Calculated properties

Sn$_2$AlTaO$_6$ (R-3) was studied in HSE06, where its formation energy from the elements equals -2.11 eV/atom.
Within HSE06, AuInI4 (I-4) is found to have a crystal density of 5.052 g/cc, an average distance from each atom to its closest neighbor of 2.756 Å, a cell parameter a of 6.643 Å, a unit-cell edge length c of 12.21 Å and an average nearest-neighbor distance at the 4-coordinate Au site of 2.805 Å.
BaTa$_2$O$_6$ (P4/mmm) (cell parameters taken from SrTa$_2$O$_6$) was studied in HSE06, where its average distance from each atom to its closest neighbor equals 2.041 Å and its average nearest-neighbor distance at the 12-coordinate Ba site equals 2.759 Å.
Within PBEsol, MnPtNi$_2$ (P4/mmm) is found to have a calculated bandgap of 0.00 eV.